| Compound | Symmetry | Theory | Result |
|---|---|---|---|
| FeMnS3 (iron manganese sulfide) | P21/m | PBEsol | lattice constant a 5.704 Å; lattice constant b 3.241 Å; lattice constant c 7.885 Å; density 4.814 g/cm³; mean distance to the nearest neighbour 2.238 Å; β of the conventional cell 101.6 ° |
| Er3Y5Mn2Pt2 intermetallic | I-4m2 | PBE | lattice constant a 9.536 Å; lattice constant c 13.51 Å |